First-principles data

| Formula | System | Functional | Remark | C 1s binding energy shift with respect to C bound to 3 H and one Ga in gaseous trimethylgallium [eV] |
|---|---|---|---|---|
| SiO2(101) (α-cristobalite, single SiOH: 4.9 nm⁻²) | C atom (in CH4GaO; bonded to 3 H and Ga) of the adsorbed product of the step O-GaMe2* + H2O → O-GaMe(OH)* + CH4 (earlier: GaMe3 binds at O-H and loses Me as CH4), coverage = 0.61/nm2 | PBEsol ΔSCF on r2SCAN+rVV10 geometries | not checked against measurements; the product may have lower forms | 0.40 |